According to HSE06, N on O's site in bixbyite In2O3 (Ia-3) (charge +3, spin 1, about C1 symmetry, nucleus: In with 5 O at 2.09 to 2.17 Å, 2.58 Å from the atom with the most spin) (remark: the isotropic part lacks core polarization) has an A(¹¹⁵In) principal value (smallest in magnitude) of -22.3 MHz, an A(¹¹⁵In) principal value (second largest in magnitude) of -35.6 MHz and a principal ¹¹⁵In hyperfine coupling constant of largest magnitude of -36.7 MHz.